Calculated properties

compound, symmetry, system, method, remark, excess energy per unit surface area vs. the bulk and free H2 molecules [J/m^2]
Ge2Si3, C2/m, "(001) surface, 10.6 Å film, hydrogen-capped", RPBE, doubtful: it includes the strain energy of another functional's geometry, 0.397